Calculations on fluorine substituting for oxygen in amorphous InGaZnO4 with a low density of 5.53 g/cm³ (mean across sites) with HSE06 + transition-state theory with r2SCAN prefactors (remark: a learned potential made the glass; not checked against measurements; a lower hop is often missed; one hop doesn't show how mobile it is) yield a log10 of the lowest-barrier hop rate per second, charge +1, F moving to another site, at 100 °C of -6.2, a log10 of the lowest-barrier hop rate per second, charge +1, F moving to another site, at 250 °C of -0.6 and a log10 of the lowest-barrier hop rate per second, charge +1, F moving to another site, at 400 °C of 2.5.